{"formula": "monoclinic IrCa2Li2O6", "sg": "C2/m, #12", "xc": "r2SCAN", "separation of the two highest valence bands in the VBM spin channel [eV]": 0.08}
{"formula": "trigonal Gd2H2ICl3", "sg": "P3m1, #156", "xc": "r²SCAN+rVV10", "separation of the two highest valence bands in the VBM spin channel [eV]": 0.00}
{"formula": "AgAuF7", "sg": "Pnma", "xc": "r2SCAN", "separation of the two highest valence bands in the VBM spin channel [eV]": 0.00}
{"formula": "GdBiO2I2", "sg": "P4mm", "xc": "r²SCAN+rVV10", "separation of the two highest valence bands in the VBM spin channel [eV]": 0.00}
{"formula": "triclinic C35H24Cu2N2O14", "sg": "P-1, #2", "xc": "r²SCAN+rVV10", "separation of the two highest valence bands in the VBM spin channel [eV]": 0.56}
{"formula": "KCmTe4", "sg": "P4/nbm", "xc": "r²SCAN+rVV10", "separation of the two highest valence bands in the VBM spin channel [eV]": 0.54}
{"formula": "orthorhombic MoNp2LiO8", "sg": "Cmmm, #65", "xc": "r2SCAN", "separation of the two highest valence bands in the VBM spin channel [eV]": 0.00}
{"formula": "orthorhombic MnSeO3", "sg": "Pnma, #62", "xc": "r²SCAN+U", "separation of the two highest valence bands in the VBM spin channel [eV]": 0.00}
{"formula": "monoclinic WPtCuO6", "sg": "Pc, #7", "xc": "r2SCAN", "separation of the two highest valence bands in the VBM spin channel [eV]": 0.09}
{"formula": "Na3MgMn2O6", "sg": "P1", "xc": "r²SCAN+U", "separation of the two highest valence bands in the VBM spin channel [eV]": 1.48}
{"formula": "orthorhombic Cr2OCl2", "sg": "Fddd, #70", "xc": "r²SCAN+U", "separation of the two highest valence bands in the VBM spin channel [eV]": 0.26}
{"formula": "monoclinic CuPr4O7", "sg": "C2/m, #12", "xc": "r2SCAN", "separation of the two highest valence bands in the VBM spin channel [eV]": 0.77}
{"formula": "Fe2PdBr8", "sg": "C2/m", "xc": "r²SCAN+U+rVV10", "separation of the two highest valence bands in the VBM spin channel [eV]": 0.16}
{"formula": "monoclinic NbAm2ScO6", "sg": "P2_1/c, #14", "xc": "r2SCAN", "separation of the two highest valence bands in the VBM spin channel [eV]": 0.00}
{"formula": "triclinic TiRhF6", "sg": "P-1, #2", "xc": "r²SCAN+U", "separation of the two highest valence bands in the VBM spin channel [eV]": 0.21}
{"formula": "triclinic K2FeAlB2P4O18H2", "sg": "P1, #1", "xc": "r²SCAN+U", "separation of the two highest valence bands in the VBM spin channel [eV]": 0.03}
{"formula": "orthorhombic WSc3O7", "sg": "C222_1, #20", "xc": "r²SCAN+U", "separation of the two highest valence bands in the VBM spin channel [eV]": 0.08}
{"formula": "rhombohedral ScCe3K4S8", "sg": "R-3m, #166", "xc": "r²SCAN+rVV10", "separation of the two highest valence bands in the VBM spin channel [eV]": 0.00, "absolute energy difference between the majority- and minority-spin VBMs [eV]": 0.03}
{"formula": "trigonal LaMoP2O8", "sg": "P-3m1, #164", "xc": "r²SCAN+U", "separation of the two highest valence bands in the VBM spin channel [eV]": 0.15}
{"formula": "monoclinic Np2Li3CsS6", "sg": "C2/m, #12", "xc": "r²SCAN+rVV10", "separation of the two highest valence bands in the VBM spin channel [eV]": 0.24}
{"formula": "CoPa2SnO8", "sg": "Cmmm", "xc": "r²SCAN+U", "separation of the two highest valence bands in the VBM spin channel [eV]": 0.00}
{"formula": "monoclinic V4FeCuO12", "sg": "C2, #5", "xc": "r²SCAN+U", "separation of the two highest valence bands in the VBM spin channel [eV]": 0.00}
{"formula": "LaCrIrO6", "sg": "P-31c", "xc": "r²SCAN+U", "separation of the two highest valence bands in the VBM spin channel [eV]": 0.15}
{"formula": "Cs3NpCl6", "sg": "C2/m", "xc": "r²SCAN+rVV10", "separation of the two highest valence bands in the VBM spin channel [eV]": 0.12}